Computed values

hybrid DFT (HSE06) run on Cs2SrNpO6 (space group Fm-3m) finished: theoretical band gap = 0.24 eV